crystal, space group, system, method, result
Al₃P₂As, Imm2, "-2.25% uniaxial strain along [001], other dimensions held", PET-OMat-S (machine-learned potential), elastic strain energy 3.981 meV/atom; uniaxial stress (tension positive) -2.643 GPa
Ta6O13, C2/m, +0.8% biaxial strain in the (001) plane, SevenNet-0 (machine-learned potential), elastic strain energy 1.482 meV/atom; mean in-plane normal stress in the tension-positive convention 2.110 GPa